Ge(100)-(2×1), with one H on each dimer atom, band of the N-C stretch of CH3 bonded to N (mixed with the C-C stretch of CH3 bonded to C; skeletal bend at Hf bonded to Ge and three N; the lower in wavenumber of 2 such; 3 modes per cell) at the reacting site after the step Ge-H* + Hf(NEtMe)4 → Ge-Hf(NEtMe)3* + HNEtMe, 1.3 nm² cell / r2SCAN+rVV10 (remark: the product may have lower forms) / harmonic wavenumber of the band's lowest mode: 992 cm-1 / harmonic wavenumber of the band's highest mode: 1031 cm-1 / harmonic wavenumber (as seen by a field normal to the surface): 995 cm-1 / harmonic wavenumber (as seen by a field parallel to the surface): 1019 cm-1
amorphous SiO2 surface with OH at an areal density of 4.1 nm⁻², N atom (in a molecule with no bond to the surface; bonded to H and 2 C) of intact adsorbed pyrrole, adsorption density 0.69 nm⁻² / r2SCAN ΔSCF on r2SCAN+rVV10 geometries (remark: not checked against measurements; one small patch, and a learned potential made the glass; the surface is metastable, as it has a lower form) / core-level N 1s binding-energy shift (relative to N bonded to H and 2 C in gaseous pyrrole): -0.09 eV / initial-state part of the N 1s shift (relative to N bonded to H and 2 C in gaseous pyrrole): 0.74 eV / final-state (screening) part of the N 1s shift (relative to N bonded to H and 2 C in gaseous pyrrole): -0.83 eV
Σ = 3 (111) symmetric tilt boundary about [1-10] in bcc tungsten decorated with interstitial carbon, GB coverage: 1 C/(0.17 nm²), loading: tension along the GB normal, T: 0 K, lateral lattice: fixed, bicrystal: 30 sites, min. width: 4.5 Å, GB spacing: 14 Å / r2SCAN (remark: not checked against measurements) / last normal stress before it first gives way: 35.2 GPa
aqueous [In(C7H3NO4)(H2O)4]⁺, pentagonal bipyramidal, singlet, ligand bound by 2 carboxyl O and 1 ring N; ligand, in any protonation state: dipicolinate / B3LYP-D4/C-PCM with no outer waters / bond length from In to the ligand's ring N: 2.243 Å / bond length from In to the ligand's carboxyl O: 2.263 Å / shortest bond length from In to water: 2.233 Å / longest bond length from In to water: 2.288 Å
reaction [Hf(OH)4(H2O)2] + C2F3O2⁻ + H⁺ ⇌ [Hf(C2F3O2)(OH)3(H2O)2] + H2O in aqueous solution, ligand, in any protonation state: trifluoroacetate / r2SCAN-D4/SMD//B3LYP-D4 with no outer waters and a literature proton hydration energy (remark: not checked against measurements, and ωB97M-V/SMD's mean absolute error on binding constants is 8.1 log units) / log10 of the equilibrium constant at 25 °C: 7.7
pristine iridium (111) substrate, N atom (bonded to H and 2 C, and to Ir of the surface) of intact adsorbed pyrrole, adsorption density 0.98 nm⁻² / r2SCAN ΔSCF on r2SCAN+rVV10 geometries (remark: not checked against measurements) / core-level N 1s binding-energy shift (relative to N bonded to H and 2 C in gaseous pyrrole, after adding the adsorbate-free surface's work function): -0.35 eV / initial-state part of the N 1s shift (relative to N bonded to H and 2 C in gaseous pyrrole, after adding the adsorbate-free surface's work function): 2.76 eV / final-state (screening) part of the N 1s shift (relative to N bonded to H and 2 C in gaseous pyrrole, after adding the adsorbate-free surface's work function): -3.11 eV
cubic Sc2O3, point defect Si_i / DD-RSH-CAM (remark: a lower state may be missing; a further charge may be stable; this method missed its lab check) / highest stable charge: 4 e / lowest stable charge: -2 e
clean (0001) surface of ruthenium, reaction PhSH → S* + C6H5* + H* (in which further bonds part too; PhSH = benzenethiol), 1.01 nm² surface unit cell, gas-phase pressure of 10 Pa / transition-state theory on optB88-vdW//r2SCAN+rVV10 (remark: r2SCAN+rVV10 missed its lab check on sticking probabilities; other bonds change too; with estimated vibrations) / log10 of the net rate per site in s⁻¹, ignoring competing reactions (150 °C): 4.4 / log10 of the net rate per site in s⁻¹, ignoring competing reactions (250 °C): 4.3 / log10 of the net rate per site in s⁻¹, ignoring competing reactions (350 °C): 4.3 / log10 of the net rate per site in s⁻¹, ignoring competing reactions (450 °C): 4.3
single aluminum solute atom on a substitutional site 4.5 Å below the (111) surface of palladium / rev-vdW-DF2 (remark: this method missed its lab check on pure metals) / substitution energy (Al taken from solid Al, Pd returned to solid Pd): -2.85 eV
single gas-phase pair of neutral Zn and Cd atoms, different orbitals for different spins, lowest state found / scalar-relativistic r2SCAN (remark: the basis may hold a barely bound electron too tightly) / expectation value of S² (0.3 Å apart): 0.00
reduced-density amorphous InGaZnO4 (ρ = 4.75 g cm⁻³), Zn atom (bonded to 4 O; 3.83 Å from the defect) at an O vacancy holding one H (charge +1; as H on metal; the missing O was bonded to 2 In and 1 Ga; nearest metals Ga at 1.7 Å, In at 2.0 Å, In at 2.4 Å, Ga at 3.3 Å and Zn at 3.8 Å) / HSE06 on r2SCAN geometries (remark: such values missed their lab check; a learned potential made the glass) / quadrupole coupling C_Q of ⁶⁷Zn: -29.0 MHz
non-crystalline Si3N4 with 4.3 surface NH2 and 4.3 surface NH per square nanometer, tris(acetylacetonato)ruthenium adsorbed on a full inhibitor layer of acetic acid (bound by AcOH + NH2* → C2H3O2* + NH3; 4.3 per nm²), simulation cell cross-section 1.16 nm² / optB88-vdW//r2SCAN+rVV10 (remark: not checked against measurements; crowded by its periodic images; one patch of a glass that a learned potential made; the slab has a lower form) / molecular adsorption energy (negative if bound): -1.30 eV
the gas-phase reaction HN(CH3)2 + SiCl(OSiH3)3 → HCl + Si(OSiH3)3(N(CH3)2), second reactant: a molecular model of a chloride; surface modeled: silica / PW6B95-D3(BJ)//ωB97X-D3(BJ) (remark: not checked against measurements) / transition-state enthalpy at 298 K (relative to the separated reactants, singlet path, step 2 of 2): -7.0 kJ/mol
β-NiAl, point defect Sc_Al / RPBE (remark: not checked against measurements) / isotropic principal value of the elastic dipole (positive if it expands the crystal): 7.4 eV
3C-SiC [F-43m], Ru on Si's site / HSE06 (remark: less sure for a partly filled d or f shell; a charge may not be stable) / transition level above valence band (+2/+1): 0.02 eV / transition level below conduction band (+2/+1): 2.21 eV
elementary step Ti(CH3)2* → Ti(CH3)* + CH3* on TiN(100) with mixed N/Ti termination / RPBE//rev-vdW-DF2 (remark: this method puts whole depositions too far uphill) / reaction energy (each species adsorbed separately): 1.23 eV
Ir grown pseudomorphically on Rh(110) / PBEsol (remark: the same calculation in r2SCAN+rVV10 missed its lab check on wetting) / energy per atom to add monolayer 1 from the unstrained bulk metal (negative if it wets): 0.31 eV / energy per atom to add monolayer 2 from the unstrained bulk metal: -0.11 eV / energy per atom to add monolayer 3 from the unstrained bulk metal: 0.08 eV / change in surface energy from the first monolayer, against the bulk metal: 0.49 J/m² / binding energy per atom of the first monolayer against free atoms (positive if bound): 8.07 eV / energy per atom to bury the first monolayer under the substrate's top layer: -0.39 eV
amorphous In-Ga-Zn oxide (In:Ga:Zn = 2:3:1), In atom (neighbours O at 2.12, 2.20, 2.22, 2.25, 2.28 and 2.33 Å; nearest metal Zn at 3.15 Å; 4.9 Å from the defect) at an O vacancy (charge +1; the missing O was bonded to 2 In and 2 Ga; nearest metals In at 2.0 Å, In at 2.4 Å, Ga at 2.4 Å, Ga at 2.7 Å and Zn at 3.1 Å) / LAK on r2SCAN geometries (remark: not checked against measurements; a learned potential made the glass; it may ionize in a larger cell; the isotropic part lacks core polarization; this form is never the stable one in HSE06) / isotropic ¹¹⁵In hyperfine coupling: 117 MHz / principal ¹¹⁵In hyperfine value (smallest in size): 116 MHz / principal ¹¹⁵In hyperfine value (middle in size): 116 MHz / principal ¹¹⁵In hyperfine value (largest in size): 120 MHz
gaseous RuH(cymene)(SiH3), cymene: p-cymene / ωB97X-D3(BJ) / dipole moment: 3.24 D
slab model of the monoclinic HfO2 (001) surface (P21/c, free-standing, 6 cation layers), 2×1 cell, bare, doped with 2 N for O and 1 O vacancy per 53 Å² cell, dopants in the outermost cation layer / PBEsol on r2SCAN+rVV10 geometries (remark: not checked against measurements) / solution energy (taking up NH3 and giving off H2O): 2.316 eV per N / change on doping in the vacuum-level step (face near the dopants minus far face): -0.09 eV
splitting of surface-bound BHN(C(CH3)(NCH3))(CH3) into surface-bound BN(C(CH3)(NCH3))(CH3) and one hydrogen adatom on the (111) face of copper / harmonic transition-state theory on r2SCAN+rVV10//rev-vdW-DF2 (remark: the same calculation in rev-vdW-DF2 missed its lab check on barriers) / log10 of the forward rate constant in s⁻¹ (200 °C): 11.6 / log10 of the forward rate constant in s⁻¹ (300 °C): 12.0 / log10 of the forward rate constant in s⁻¹ (400 °C): 12.3 / log10 of the backward rate constant in s⁻¹ (300 °C, per site at unit coverages): 10.3
wurtzite AlN co-doped with Zn (8.33% of cation sites) and Zr (8.33% of cation sites), (0001) monodomain film, in-plane biaxial strain +2%, a single quasi-random Al40Zn4Zr4N48 configuration / r2SCAN+rVV10 (remark: this method missed its lab check) / piezoelectric constant d33,f of a clamped film (along its normal): 8.31 pm/V
Ba-doped SrTiO3 perovskite (4 Ba replacing Sr per 8 f.u.), one quasi-random cell, (001) film clamped to the lattice of SrRuO3, space group P42mc, pseudocubic axes a ≤ b / LDA (remark: not checked against measurements; for one orientation of the dopants) / lattice constant a: 3.864 Å / lattice constant b: 3.864 Å / lattice constant c: 3.948 Å / volume per formula unit: 58.95 Å³ / mean bond angle at the anions that join octahedra: 174.8 degrees
SiO2 on Si3N4, O vacancy (charge +2; 1.4 Å into the amorphous SiO2 from the interface; nearest its centre are Si at 2.3 Å, N at 2.4 Å and O at 2.5 Å) in a stack / PBEsol on HSE06 geometries (remark: atoms' shifts narrowly missed their lab check; one small model of the interface) / initial-state O 1s binding-energy shift caused by the defect (one atom 2.8 Å from the defect's centre, the lower in value of 2 sorts there): 1.01 eV / initial-state O 1s binding-energy shift caused by the defect (one atom 2.8 Å from the defect's centre, the higher in value of 2 sorts there): 1.10 eV / initial-state N 1s binding-energy shift caused by the defect (one atom 3.0 Å from the defect's centre, the lower in value of 2 sorts there): 1.27 eV / initial-state N 1s binding-energy shift caused by the defect (one atom 3.0 Å from the defect's centre, the higher in value of 2 sorts there): 1.51 eV / initial-state O 1s binding-energy shift caused by the defect (one atom 3.1 Å from the defect's centre): 0.92 eV / initial-state Si 2p binding-energy shift caused by the defect (one atom 3.2 Å from the defect's centre, the 3rd highest in value of 3 sorts there): 0.92 eV
Ag [Fm-3m, cubic], Cu-In complex formed by replacing two Ag atoms with one Cu and one In, cell with 108 lattice sites, actual separation 2.87 Å, nominal site separation 2.90 Å, 4 mutual host neighbours / r2SCAN (remark: this method missed its lab check on indium's pairs in Cu and Ag) / binding energy (positive if they attract): 0.030 eV
pristine molybdenum (110) substrate, Zn atom (in C2H5Zn; bonded to C, and to 3 Mo of the surface) of the adsorbed product of the step ZnEt2 → ZnEt* + Et*, adsorption density 0.89 nm⁻² / RPBE ΔSCF on r2SCAN+rVV10 geometries (remark: its lab check passed, but had no case like this; its calibration, in a metal, may not carry over; the product may have lower forms) / core-level Zn 2p3/2 binding energy (from the Fermi level, calibrated to one measured line): 1020.99 eV
the gas-phase reaction RuCp2 + Si(OH)(NH2)3 → Ru(OSi(NH2)3)Cp + CpH, second reactant: a molecular model of a silanol on nitride; surface modeled: silicon nitride / PBE0-D3(BJ)//ωB97X-D3(BJ) (remark: not checked against measurements; the saddle lies below the separated products; another of the model's groups binds in the highest saddle, which may lie too low; part of the path wasn't followed, so the barrier may be higher) / activation enthalpy at 298 K (from separated reactants, singlet path): 159.6 kJ/mol
formation of [TiCl5(H2O)]⁻ from [TiCl4(H2O)2] and Cl⁻ in water with release of H2O / LC-ωPBE-D3(BJ)/SMD//B3LYP-D4 with no outer waters (remark: the same calculation in ωB97M-V/SMD missed its lab check; the method's mean absolute error on like measurements is 8.8 log units) / log10 of the binding constant at 25 °C: 6.1
solution-phase reaction SiF(CH3)2(OSiH3) + H2O → SiF(OH)(CH3)2 + SiH3(OH) (solvent: water), 1 molar in pure water, molecules treated as undissociated, explicit solvent omitted / PBE0-D3(BJ)/SMD//B3LYP-D4 (remark: checked against only a few measurements) / Gibbs energy of reaction at 25 °C: 5.9 kJ/mol
clean α-Al2O3(0001) surface, etch step CF4(g) → CF2 (on 1 O) + 2 F (each on 1 Al) (CF4 breaking its C-F bond), 1.37 nm^2 surface supercell / transition-state theory on HSE06-D3(BJ)//r2SCAN+rVV10 (remark: not checked against measurements) / log10 of the rate of crossing the barrier in s⁻¹ (from the gas at 1 Torr, per free site, 25 °C): -25.3 / log10 of the rate of crossing the barrier in s⁻¹ (from the gas at 1 Torr, per free site, 250 °C): -13.5 / log10 of the rate of crossing the barrier in s⁻¹ (from the gas at 1 Torr, per free site, 600 °C): -7.1 / log10 of the rate constant of crossing the barrier in s⁻¹ (from the adsorbed state, 25 °C): -19.6 / log10 of the rate constant of crossing the barrier in s⁻¹ (from the adsorbed state, 250 °C): -5.9 / log10 of the rate constant of crossing the barrier in s⁻¹ (from the adsorbed state, 600 °C): 1.4
complex-formation equilibrium Ga(C6H4O2)(H2O)4⁺ + C6H4O2²⁻ = Ga(C6H4O2)2(H2O)⁻ + 3 H2O in aqueous medium, ligand, in any protonation state: catecholate / PBE0-D3(BJ)/SMD//B3LYP-D4 with no outer waters (remark: the same calculation in ωB97M-V/SMD missed its lab check; the method's mean absolute error on like measurements is 8.8 log units) / log10 of the binding constant at 25 °C: 35.1
thermal ALD of Rh on Rh(111) from RhH(PF3)4, then H2O, doses: 10 Pa for 2 s then 100 Pa for 10 s, with 5 s purges / a mean-field microkinetic model on optB88-vdW//rev-vdW-DF2 (worse than guessing on published processes) (remark: this model missed its lab check; no growth of Rh, with solid Rh2P favoured; that may be false, as this functional puts deposition too far uphill; the precursor alone deposits more if its residues can form a compound) / net Rh growth per cycle (300 °C): 0.11 atoms/nm²